First-principles data

With ωB97M-V//ωB97X-D3(BJ), we obtain for an intermediate in the gas-phase formation of ZrF₃I and AlFI₂ from ZrF₄ and AlI₃ via ligand exchange (multiplicity 1, old and new bonds coexisting, off-pathway) (remark: not checked against measurements) a H − H(separated reactants) at 298 K of -114.6 kJ/mol.

Calculations on an intermediate in the gas-phase formation of Ti(C₂H₅)Br₃ and Al(C₂H₅)₂Br from TiBr₄ and Al(C₂H₅)₃ via ligand exchange (singlet state, after bond formation but before bond cleavage) with PBE0-D3(BJ)//ωB97X-D3(BJ) (remark: not checked against measurements) yield a H − H(separated reactants) at 298 K of -54.2 kJ/mol.

Calculations on the product complex of the gas-phase ligand exchange Al(CH3CH(CH3)O)(CH3)2 + AlH3 → AlH(CH3CH(CH3)O)(CH3) + AlH2(CH3) (2S+1 = 1) with ωB97M-V//ωB97X-D3(BJ) (remark: not checked against measurements) yield a H − H(separated reactants) at 298 K of -188.9 kJ/mol.

Calculations on an intermediate in the gas-phase formation of TaHI₄ and Al(CH₃)₂I from TaI₅ and AlH(CH₃)₂ via ligand exchange (singlet state, after bond formation but before bond cleavage) with ωB97M-V//ωB97X-D3(BJ) (remark: not checked against measurements) yield a H − H(separated reactants) at 298 K of -140.8 kJ/mol.

With PW6B95-D3(BJ)//ωB97X-D3(BJ), we obtain for the pre-reactive complex for gas-phase ligand exchange between IrCl₃ and Zn(C₂H₅)₂ to form Ir(C₂H₅)Cl₂ and Zn(C₂H₅)Cl (triplet spin state) (remark: not checked against measurements; a run didn't converge; strong spin-orbit coupling is left out) a H − H(separated reactants) at 298 K of -71.7 kJ/mol.

With PW6B95-D3(BJ)//ωB97X-D3(BJ), we obtain for the reactant complex of the gas-phase abstraction WF5 + H → WF4 + HF (singlet) (remark: not checked against measurements; strong spin-orbit coupling is left out) a H − H(separated reactants) at 298 K of -202.0 kJ/mol.

With PW6B95-D3(BJ)//ωB97X-D3(BJ), we obtain for an intermediate of the gas-phase ligand exchange Ru(EtCp)2 + AlH3 → RuH(EtCp) + AlH2(EtCp) (singlet state, after bond formation but before bond cleavage) (remark: not checked against measurements) a H − H(separated reactants) at 298 K of -18.7 kJ/mol.

With PW6B95-D3(BJ)//ωB97X-D3(BJ), we obtain for the reactant complex of the gas-phase reaction Ti(N(CH3)2)4 + C6H5OH → Ti(OC6H5)(N(CH3)2)3 + HN(CH3)2 (singlet; second reactant: a molecular model of a phenolic hydroxyl; surface modeled: an oxidised carbon mask, or a resist) (remark: not checked against measurements) a H − H(separated reactants) at 298 K of -36.9 kJ/mol.